Simulation summary

SrCu2GeS4 (P3221) was studied in r²SCAN, where its E_f equals -0.9 eV/atom.
Within r²SCAN, Ba3SnO4 (Pnma) is found to have an E_f of -2.5 eV/atom.
Co2NbTe2 (Pnma) was studied in r²SCAN+rVV10, where its E_f equals -0.3 eV/atom.
Within r²SCAN+U, Mn3TeO8 (P1) is found to have an E_f of -1.7 eV/atom.
Within HSE06, ZnGa2GeN4 (P1) is found to have an E_f of -0.4 eV/atom.
BiGeTe3 (P-31m) was studied in HSE06+D3, where its E_f equals -0.2 eV/atom.
Within r²SCAN, ScIn3S6 (I41/amd) is found to have an E_f of -1.1 eV/atom.
Within r²SCAN, Ti2AsTe2 (R-3m) is found to have an E_f of -0.9 eV/atom.
Within r²SCAN, Ti5WC6 (C2/m) is found to have an E_f of -0.9 eV/atom.
Sc16O15 (R-3m) was studied in r²SCAN, where its E_f equals -3.0 eV/atom.
TiRuGa (I4mm) (no spin) was studied in r²SCAN, where its E_f equals -0.6 eV/atom.
Mn3Al2Ge (Cmmm) was studied in r²SCAN, where its E_f equals -0.2 eV/atom.
Within r²SCAN, CaSmGa (Pnma) is found to have an E_f of -0.5 eV/atom.
Pa5Sc3 (P4/mmm) was studied in r²SCAN, where its E_f equals 0.1 eV/atom.
Within r²SCAN, YTiSbO6 (Pna21) is found to have an E_f of -2.9 eV/atom.
Within r²SCANh, Mg18Zn18TeSe17S18 (P3m1) is found to have an E_f of -1.3 eV/atom.
Nb4Rh2Te13 (C2/m) was studied in r²SCAN+rVV10, where its E_f equals -0.5 eV/atom.
Within r²SCAN+U, NaMnCrF6 (P321) is found to have an E_f of -3.0 eV/atom.
Hf24ZrSi7O64 (P-42m) was studied in r²SCAN, where its E_f equals -3.6 eV/atom.
Within r²SCAN+rVV10, Zn4Te3Se (I-42m) is found to have an E_f of -0.6 eV/atom.
TaRu3H (Pm-3m) was studied in r²SCAN, where its E_f equals -0.2 eV/atom.
PrPt4In (F-43m) was studied in r²SCAN, where its E_f equals -0.9 eV/atom.
Cs3Mn2Br7 (I4/mmm) was studied in r²SCAN+rVV10, where its E_f equals -1.7 eV/atom.
Within r²SCANh, HgZn7(O2)8 (R-3) is found to have an E_f of -0.7 eV/atom.
Within r²SCAN, Ba12La8Ti7SnNb8O60 (P3m1) is found to have an E_f of -3.3 eV/atom.
LaFe2Al10 (Cmcm) was studied in r²SCAN, where its E_f equals -0.3 eV/atom.
Within HSE06+D3, chalcopyrite copper gallium telluride (treated as non-magnetic) is found to have an E_f of -0.3 eV/atom. As measured, CuGaTe2 (I-42d) has a formation enthalpy of -168.2 kJ/mol, or -0.4358 eV/atom.
MgZr3N4 (I4/mmm) was studied in r²SCAN, where its E_f equals -1.8 eV/atom.
Within r²SCAN, Pt2HgPo3 (P-3m1) is found to have an E_f of -0.3 eV/atom.
Within r²SCAN+rVV10, Li2GeO3 (Cmc21) is found to have an E_f of -2.2 eV/atom.
NbV2 (Fd-3m) was studied in r²SCAN, where its E_f equals 0.0 eV/atom.
Sc8OsPt2 (C2/m) was studied in r²SCAN, where its E_f equals -0.7 eV/atom.